compound  system  functional  shortest bond from adsorbate N to surface Co [angstrom]
N2 adsorbed on bare Co(0001)  coverage 1.19 per nm², intact  RPBE  1.84